Simulation summary

(11-20)-oriented PtCaP surface (#187), film thickness 16.1 Å; DFT (PBEsol); electronic DOS in a window of about ±0.2 eV centered on the Fermi energy: 0.525 states/eV per atom
InAg, (100) slab, film thickness ~13 Å, plane indexed on the ordered lattice; HSE12s; electronic DOS in a window of about ±0.2 eV centered on the Fermi energy: 0.292 states/eV per atom
(010)-oriented Al3Zn surface (#12), film thickness 7.0 Å; DFT (LDA); electronic DOS in a window of about ±0.2 eV centered on the Fermi energy: 0.407 states/eV per atom
CaPd4In2, (100) film, about 8 Å thick (on the ordered crystal's own axes), with Tl for the outermost In; DFT (PBEsol) (remark: doubtful); electronic DOS in a window of about ±0.2 eV centered on the Fermi energy: 0.467 states/eV per atom
(010)-oriented CoTiAs surface (#62), film thickness 3.7 Å; DFT (PBEsol); electronic DOS in a window of about ±0.2 eV centered on the Fermi energy: 1.113 states/eV per atom
CaMgPt2Al (I-4m2); rev-vdW-DF2; electronic DOS in a window of about ±0.2 eV centered on the Fermi energy: 0.403 states/eV per atom
(100)-oriented Mg3Si2 surface (#96), film thickness 10.4 Å; hybrid DFT (HSE06); electronic DOS in a window of about ±0.2 eV centered on the Fermi energy: 0.151 states/eV per atom
(100)-oriented SnAgBa surface (#129), film thickness 12.2 Å; r²SCAN+SOC (remark: doubtful); electronic DOS in a window of about ±0.2 eV centered on the Fermi energy: 0.485 states/eV per atom
ScPdSi (Pnma), (001) surface, 14.9 Å film; DFT (r2SCAN); electronic DOS in a window of about ±0.2 eV centered on the Fermi energy: 0.666 states/eV per atom
(100)-oriented NiNbSi2 surface (#129), film thickness 7.1 Å; hybrid DFT (HSE06); electronic DOS in a window of about ±0.2 eV centered on the Fermi energy: 0.322 states/eV per atom; spin polarisation of the electronic states near the Fermi level: 3.91 %; maximum atom-resolved spin moment: 0.452 μ_B
Sc4AsSe4 (I4/m); DFT (PBEsol); electronic DOS in a window of about ±0.2 eV centered on the Fermi energy: 0.280 states/eV per atom
(110)-oriented CuSrGe surface (#109), film thickness 12.1 Å; DFT (LDA); electronic DOS in a window of about ±0.2 eV centered on the Fermi energy: 0.638 states/eV per atom